## willemite-II silicon nitride, aluminum substitutional on silicon, 1/12 substitution
PW91 results
computed widest gap near the Fermi level: 4.043 eV
computed gap between filled and empty levels: 0.000 eV
experiment: undoped Si3N4 (amorphous): band gap = 5.0 eV (stoichiometric)

## Bi$_3$Sb$_3$Se$_4$Te$_5$, atomically thin sheet
vdW-DF-C09 results
remark: doubtful
ionization energy: 5.2 eV

## Co$_2$GeSi in P2$_1$, #4
SevenNet-l3i5 (machine-learned potential) results
volume: 12 Å³/atom

## FeCo$_2$, slab cut parallel to the (0001) plane, ~12 Å thick ({111} of the parent cubic lattice), outermost Co replaced by Pt
DFT (PBEsol) results
density of states within about 0.2 eV of the Fermi level: 0.762 states/eV per atom
spin polarisation near the Fermi level: -54.09 %
largest spin moment on one atom: 2.730 μB

## Sc$_3$Y$_2$N$_5$(1 1 0) slab in I4/mmm, #139, 7.1 Å thick
PET-OMat-S (machine-learned potential) results
surface energy: 1.0 J/m2

## triniobium tin (Nb$_3$Sn) in Pm$\bar{3}$m, #221, (1 1 1) face, 9.6 Å thick
DFT (PBEsol) results
mean distance to the nearest neighbour: 2.847 Å
distance between the film's outermost nuclei: 7.890 Å
shortest distance between two atoms: 2.812 Å

## SnGe in Cm, #8, antimony substitutional on germanium (site 1 of 5), 1/15 substitution
DFT (PBEsol) results
lattice constant a: 7.574 Å
lattice constant b: 4.364 Å
lattice constant c: 17.97 Å
mean distance from the doped site to its 4 nearest neighbours: 2.743 Å
change in volume per atom: 2.062 %

## LiSbTe2 in P-421m, (100) surface, 7.3 Å film
DFT (PBEsol) results
electron affinity: 4.3 eV

## La$_2$Ni$_2$In(1 0 0) slab in P4/mbm, #127, 11.3 Å thick
r2SCAN meta-GGA results
work function: 2.6 eV

## TaNbN$_2$ in P$\bar{6}$m2, #187
DFT (PBEsol) results
volume: 10 Å³/atom

## In$_2$GaSb$_3$(11$\bar{2}$0) slab in P3m1, #156, 6.8 Å thick
DFT-LDA results
remark: doubtful: it includes the strain energy of another functional's geometry
surface energy: 0.6 J/m2

## Sn3GeO8 in Immm, neutral Sn vacancy (site 2 of 2), 24-atom cell
r2SCAN meta-GGA results
net spin moment of the cell: 4 μB
largest spin moment on one atom: 0.566 μB